{"formula": "VGaO4", "sg": "Cmcm", "xc": "r2SCAN+U", "calculated band gap [eV]": 3.59}